DFT results

transition-state theory on r2SCAN+rVV10 run on Ru(0001) surface covered by a quarter monolayer of oxygen on hcp sites in a (2×2) pattern, MoCl5 adsorbed on a full inhibitor layer of (dimethylamino)trimethylsilane (bound by SiMe3(NMe2) → SiC3H9* + C2H6N*; 1.1 per nm²), 1.76 nm² of surface per supercell (remark: not checked against measurements; the inhibitors move aside, over an unknown barrier; with estimated vibrations) finished: Arrhenius activation energy for molecular desorption (400 °C) = 4.22 eV, log₁₀ of the Arrhenius prefactor for desorption of the intact molecule, in s⁻¹, at 400 °C = 18.8, log10 of the first-order rate constant for molecular desorption in s⁻¹ at 250 °C = -21.9, log10 of the first-order rate constant for molecular desorption in s⁻¹ at 400 °C = -12.9, log10 of the first-order rate constant for molecular desorption in s⁻¹ at 550 °C = -7.1
transition-state theory on rev-vdW-DF2//r2SCAN+rVV10 run on TiN(111), with a full layer of O in the places of the next N, and H on one O in three, (1,3-cyclohexadiene)(p-cymene)ruthenium adsorbed, 0.93 nm² cell (remark: not checked against measurements; crowded by its periodic images) finished: Arrhenius activation energy for molecular desorption (250 °C) = 1.06 eV, log10 of the first-order rate constant for molecular desorption in s⁻¹ at 150 °C = 5.7, log10 of the first-order rate constant for molecular desorption in s⁻¹ at 250 °C = 8.1, log10 of the first-order rate constant for molecular desorption in s⁻¹ at 350 °C = 9.8, log10 of the first-order rate constant for molecular desorption in s⁻¹ at 450 °C = 10.9
transition-state theory on HSE06-D3(BJ)//r2SCAN+rVV10 run on amorphous Si₃N₄ surface with 4.3 F atoms and 4.3 NH groups per nm², tetrakis(tert-butoxo)hafnium adsorbed, 1.16 nm² of surface per supercell (remark: not checked against measurements; crowded by its periodic images; one patch of a glass that a learned potential made; the slab has a lower form) finished: Arrhenius activation energy for molecular desorption (250 °C) = 1.27 eV, log10 of the first-order rate constant for molecular desorption in s⁻¹ at 150 °C = 5.4, log10 of the first-order rate constant for molecular desorption in s⁻¹ at 250 °C = 8.4, log10 of the first-order rate constant for molecular desorption in s⁻¹ at 350 °C = 10.3, log10 of the first-order rate constant for molecular desorption in s⁻¹ at 450 °C = 11.7
transition-state theory on optB88-vdW//r2SCAN+rVV10 run on pristine Cu(111), bis(1-dimethylamino-2-propoxo)copper adsorbed, 1.48 nm² of surface per supercell (remark: not checked against measurements; a lower, reacted state exists) finished: Arrhenius activation energy for molecular desorption (250 °C) = 2.41 eV, log10 of the first-order rate constant for molecular desorption in s⁻¹ at 150 °C = -10.3, log10 of the first-order rate constant for molecular desorption in s⁻¹ at 250 °C = -4.7, log10 of the first-order rate constant for molecular desorption in s⁻¹ at 350 °C = -1.0, log10 of the first-order rate constant for molecular desorption in s⁻¹ at 450 °C = 1.6
transition-state theory on rev-vdW-DF2//r2SCAN+rVV10 run on amorphous Al₂O₃ with 7.2 OH per 100 Å² of surface, trimethylindium adsorbed on a full inhibitor layer of (dimethylamino)trimethylsilane (bound by SiMe3(NMe2) + H* → SiC3H9* + C2H7N; 2.7 per nm²), less one molecule per cell,, 1.11 nm² of surface per supercell (remark: not checked against measurements; one patch of a glass that a learned potential made; the slab has a lower form; with estimated vibrations) finished: Arrhenius activation energy for molecular desorption (250 °C) = 1.05 eV, log10 of the first-order rate constant for molecular desorption in s⁻¹ at 150 °C = 7.3, log10 of the first-order rate constant for molecular desorption in s⁻¹ at 250 °C = 9.8, log10 of the first-order rate constant for molecular desorption in s⁻¹ at 350 °C = 11.4
transition-state theory on rev-vdW-DF2//r2SCAN+rVV10 run on amorphous HfO₂ with 6.7 OH per 100 Å² of surface, MoO2Cl2 adsorbed on a full inhibitor layer of bis(dimethylamino)dimethylsilane (bound by SiMe2(NMe2)2 + H* → SiC4H12N* + C2H7N; 1.7 per nm²), 1.19 nm² of surface per supercell (remark: not checked against measurements; one patch of a glass that a learned potential made; with estimated vibrations) finished: Arrhenius activation energy for molecular desorption (400 °C) = 1.30 eV, log10 of the first-order rate constant for molecular desorption in s⁻¹ at 250 °C = 5.4, log10 of the first-order rate constant for molecular desorption in s⁻¹ at 400 °C = 8.2, log10 of the first-order rate constant for molecular desorption in s⁻¹ at 550 °C = 9.9
transition-state theory on optB88-vdW//r2SCAN+rVV10 run on Cu2O(100) with 5.6 bridging OH per nm² (a model of copper's native oxide), bis(ethylcyclopentadienyl)ruthenium adsorbed on a full inhibitor layer of 3-hexyne (bound by hexyne + H* → C6H11*; 2.8 per nm²), 1.43 nm² cell (remark: not checked against measurements; with estimated vibrations) finished: Arrhenius activation energy for molecular desorption (250 °C) = 0.82 eV, log10 of the first-order rate constant for molecular desorption in s⁻¹ at 150 °C = 8.4, log10 of the first-order rate constant for molecular desorption in s⁻¹ at 250 °C = 10.3, log10 of the first-order rate constant for molecular desorption in s⁻¹ at 350 °C = 11.6
transition-state theory on rev-vdW-DF2//r2SCAN+rVV10 run on pristine W(110), HfI4 adsorbed on a full inhibitor layer of aniline (bound by aniline → C6H6N* + ½ H2; 2.7 per nm²), 1.48 nm² of surface per supercell (remark: not checked against measurements; with estimated vibrations) finished: Arrhenius activation energy for molecular desorption (250 °C) = 0.69 eV, log10 of the first-order rate constant for molecular desorption in s⁻¹ at 150 °C = 10.6, log10 of the first-order rate constant for molecular desorption in s⁻¹ at 250 °C = 12.2
transition-state theory on r2SCAN+rVV10 run on (101) face of α-cristobalite (SiO₂) bearing 4.9 single silanol groups per square nanometer, (1-ethyl-1,4-cyclohexadiene)(ethylbenzene)ruthenium adsorbed, 1.63 nm² of surface per supercell (remark: not checked against measurements) finished: Arrhenius activation energy for molecular desorption (250 °C) = 0.88 eV, log₁₀ of the Arrhenius prefactor for desorption of the intact molecule, in s⁻¹, at 250 °C = 18.6, log10 of the first-order rate constant for molecular desorption in s⁻¹ at 150 °C = 8.1, log10 of the first-order rate constant for molecular desorption in s⁻¹ at 250 °C = 10.1, log10 of the first-order rate constant for molecular desorption in s⁻¹ at 350 °C = 11.5, log10 of the first-order rate constant for molecular desorption in s⁻¹ at 450 °C = 12.4
transition-state theory on optB88-vdW//r2SCAN+rVV10 run on hydroxylated m-ZrO₂(1̄11) surface (4.5 bridging OH/nm²), tricarbonyl(cycloheptatriene)molybdenum adsorbed, 1.33 nm² of surface per supercell (remark: not checked against measurements; a lower, reacted state exists; includes a rearrangement of the surface) finished: Arrhenius activation energy for molecular desorption (250 °C) = 0.99 eV, log10 of the first-order rate constant for molecular desorption in s⁻¹ at 150 °C = 6.7, log10 of the first-order rate constant for molecular desorption in s⁻¹ at 250 °C = 9.0, log10 of the first-order rate constant for molecular desorption in s⁻¹ at 350 °C = 10.5, log10 of the first-order rate constant for molecular desorption in s⁻¹ at 450 °C = 11.6
transition-state theory on optB88-vdW//r2SCAN+rVV10 run on amorphous Ta2O5 with 4.7 OH per nm², carrying the product of O-H* + Ru(acac)3 → O-Ru(acac)2* + Hacac, H2 adsorbed, 1.27 nm² cell (remark: not checked against measurements; a structure isn't fully relaxed; one patch of a glass that a learned potential made; the slab has a lower form) finished: Arrhenius activation energy for molecular desorption (250 °C) = 0.51 eV, log10 of the first-order rate constant for molecular desorption in s⁻¹ at 150 °C = 9.1, log10 of the first-order rate constant for molecular desorption in s⁻¹ at 250 °C = 10.2, log10 of the first-order rate constant for molecular desorption in s⁻¹ at 350 °C = 11.0, log10 of the first-order rate constant for molecular desorption in s⁻¹ at 450 °C = 11.6
transition-state theory on optB88-vdW//r2SCAN+rVV10 run on pristine Mo(110), MoF6 adsorbed on a full inhibitor layer of butanethiol (bound by BuSH → C4H9S* + ½ H2; 5.9 per nm²), 1.54 nm² of surface per supercell (remark: not checked against measurements; each molecule is taken to wait as the bound ion; the adsorbed precursor is ionized, so this holds only at about one per cell; with estimated vibrations) finished: Arrhenius activation energy for molecular desorption (400 °C) = 1.28 eV, log10 of the first-order rate constant for molecular desorption in s⁻¹ at 250 °C = 3.0, log10 of the first-order rate constant for molecular desorption in s⁻¹ at 400 °C = 5.8, log10 of the first-order rate constant for molecular desorption in s⁻¹ at 550 °C = 7.5
transition-state theory on ωB97M-V//r2SCAN+rVV10 run on a-TiO₂ (4.1 OH/nm²) bearing O-MoO₂Br* from O-H* + MoO₂Br₂ → O-MoO₂Br* + HBr, H2 adsorbed, 1.46 nm² of surface per supercell (remark: not checked against measurements; one patch of a glass that a learned potential made; the precursor's own reaction is doubtful) finished: Arrhenius activation energy for molecular desorption (250 °C) = 0.01 eV, log10 of the first-order rate constant for molecular desorption in s⁻¹ at 150 °C = 12.3, log10 of the first-order rate constant for molecular desorption in s⁻¹ at 250 °C = 12.3, log10 of the first-order rate constant for molecular desorption in s⁻¹ at 350 °C = 12.4, log10 of the first-order rate constant for molecular desorption in s⁻¹ at 450 °C = 12.3
transition-state theory on r2SCAN+rVV10 run on bare Rh(111), tricarbonyl(trimethylenemethane)ruthenium adsorbed on a full inhibitor layer of (dimethylamino)trimethylsilane (bound by SiMe3(NMe2) → SiC5H14N* + ½ H2; 2.0 per nm²), 0.99 nm² cell (remark: not checked against measurements; r2SCAN+rVV10's magnetism here may be an artefact; with estimated vibrations) finished: Arrhenius activation energy for molecular desorption (250 °C) = 0.69 eV, log₁₀ of the Arrhenius prefactor for desorption of the intact molecule, in s⁻¹, at 250 °C = 17.6, log10 of the first-order rate constant for molecular desorption in s⁻¹ at 150 °C = 9.3, log10 of the first-order rate constant for molecular desorption in s⁻¹ at 250 °C = 10.9, log10 of the first-order rate constant for molecular desorption in s⁻¹ at 350 °C = 12.0
transition-state theory on rev-vdW-DF2//r2SCAN+rVV10 run on distorted bare cubic TaN(100) surface, MoO2Cl2 adsorbed on a full inhibitor layer of (dimethylamino)trimethylsilane (bound by SiMe3(NMe2) → SiC5H14N* + ½ H2; 1.9 per nm²), less one molecule per cell,, 1.54 nm² of surface per supercell (remark: not checked against measurements; a better pose may have been missed; its electronic state is in doubt; the ideal slab's distortion is peculiar to this cell; with estimated vibrations) finished: Arrhenius activation energy for molecular desorption (400 °C) = 4.76 eV, log10 of the first-order rate constant for molecular desorption in s⁻¹ at 250 °C = -26.1, log10 of the first-order rate constant for molecular desorption in s⁻¹ at 400 °C = -15.9, log10 of the first-order rate constant for molecular desorption in s⁻¹ at 550 °C = -9.4
transition-state theory on r2SCAN+rVV10 run on wurtzite CoO(0001) with 5.7 bridging OH per nm² (a model of cobalt's native oxide), carrying the product of Ru(EtCp)2 → C14H17Ru* + H* (by C-H scission, and then H2O leaves to the gas, taking the surface's OH with it), H2 adsorbed, 1.40 nm² cell (remark: not checked against measurements; the precursor's own reaction is doubtful) finished: Arrhenius activation energy for molecular desorption (250 °C) = 0.02 eV, log₁₀ of the Arrhenius prefactor for desorption of the intact molecule, in s⁻¹, at 250 °C = 12.7, log10 of the first-order rate constant for molecular desorption in s⁻¹ at 150 °C = 12.5, log10 of the first-order rate constant for molecular desorption in s⁻¹ at 250 °C = 12.5, log10 of the first-order rate constant for molecular desorption in s⁻¹ at 350 °C = 12.5, log10 of the first-order rate constant for molecular desorption in s⁻¹ at 450 °C = 12.5
transition-state theory on r2SCAN+rVV10 run on hydroxylated rutile SnO2(110), with 4.7 terminal OH and 4.7 bridging OH per nm², RuO4 adsorbed, 1.29 nm² cell (remark: not checked against measurements; sensitive to the slab's thickness) finished: Arrhenius activation energy for molecular desorption (250 °C) = 0.38 eV, log₁₀ of the Arrhenius prefactor for desorption of the intact molecule, in s⁻¹, at 250 °C = 15.3, log10 of the first-order rate constant for molecular desorption in s⁻¹ at 150 °C = 10.8, log10 of the first-order rate constant for molecular desorption in s⁻¹ at 250 °C = 11.7, log10 of the first-order rate constant for molecular desorption in s⁻¹ at 350 °C = 12.2, log10 of the first-order rate constant for molecular desorption in s⁻¹ at 450 °C = 12.6
transition-state theory on HSE06-D3(BJ)//r2SCAN+rVV10 run on amorphous WO₃ with 4.1 OH/nm² (model of the native oxide on W), MoCl5 adsorbed on a full inhibitor layer of acetic acid (bound by AcOH + OH* → C2H3O2* + H2O; 3.4 per nm²), less one molecule per cell,, 1.46 nm² of surface per supercell (remark: not checked against measurements; one patch of a glass that a learned potential made; with estimated vibrations) finished: Arrhenius activation energy for molecular desorption (400 °C) = 1.15 eV, log10 of the first-order rate constant for molecular desorption in s⁻¹ at 250 °C = 6.4, log10 of the first-order rate constant for molecular desorption in s⁻¹ at 400 °C = 8.9, log10 of the first-order rate constant for molecular desorption in s⁻¹ at 550 °C = 10.5
transition-state theory on HSE06-D3(BJ)//r2SCAN+rVV10 run on amorphous MoO₃, OH coverage 4.1 nm⁻² (native MoOx model), MoCl5 adsorbed on a full inhibitor layer of bis(dimethylamino)dimethylsilane (bound by SiMe2(NMe2)2 + H* → SiC4H12N* + C2H7N; 2.0 per nm²), 1.46 nm² of surface per supercell (remark: not checked against measurements; a structure isn't fully relaxed; one patch of a glass that a learned potential made; with estimated vibrations) finished: Arrhenius activation energy for molecular desorption (400 °C) = 0.77 eV, log10 of the first-order rate constant for molecular desorption in s⁻¹ at 250 °C = 10.8, log10 of the first-order rate constant for molecular desorption in s⁻¹ at 400 °C = 12.5
transition-state theory on rev-vdW-DF2//r2SCAN+rVV10 run on pristine Co(0001), dicarbonyl(cyclopentadienyl)cobalt adsorbed on a full inhibitor layer of aniline (bound by aniline → C6H6N* + ½ H2; 2.0 per nm²), less one molecule per cell,, 1.47 nm² of surface per supercell (remark: not checked against measurements; with estimated vibrations) finished: Arrhenius activation energy for molecular desorption (250 °C) = 2.74 eV, log10 of the first-order rate constant for molecular desorption in s⁻¹ at 150 °C = -14.0, log10 of the first-order rate constant for molecular desorption in s⁻¹ at 250 °C = -7.8, log10 of the first-order rate constant for molecular desorption in s⁻¹ at 350 °C = -3.5
transition-state theory on HSE06-D3(BJ)//r2SCAN+rVV10 run on OH-terminated hexagonal La₂O₃(0001) at a coverage of 10.0 OH nm⁻², tricarbonyl(trimethylenemethane)ruthenium adsorbed, 1.20 nm² of surface per supercell (remark: not checked against measurements; includes a rearrangement of the surface; the slab has a lower form; the surface has many forms, and lower ones may exist) finished: Arrhenius activation energy for molecular desorption (250 °C) = 0.82 eV, log10 of the first-order rate constant for molecular desorption in s⁻¹ at 150 °C = 7.4, log10 of the first-order rate constant for molecular desorption in s⁻¹ at 250 °C = 9.3, log10 of the first-order rate constant for molecular desorption in s⁻¹ at 350 °C = 10.5, log10 of the first-order rate constant for molecular desorption in s⁻¹ at 450 °C = 11.4
transition-state theory on r2SCAN+rVV10 run on NiSi(010) (bare, space group Pnma, shortest axis b), MoO2Cl2 adsorbed on a full inhibitor layer of aniline (bound by aniline → C6H6N* + H*; 2.7 per nm²), less one molecule per cell,, 1.13 nm² of surface per supercell (remark: not checked against measurements; the slab has a lower form; with estimated vibrations) finished: Arrhenius activation energy for molecular desorption (400 °C) = 2.88 eV, log₁₀ of the Arrhenius prefactor for desorption of the intact molecule, in s⁻¹, at 400 °C = 18.2, log10 of the first-order rate constant for molecular desorption in s⁻¹ at 250 °C = -9.6, log10 of the first-order rate constant for molecular desorption in s⁻¹ at 400 °C = -3.4, log10 of the first-order rate constant for molecular desorption in s⁻¹ at 550 °C = 0.6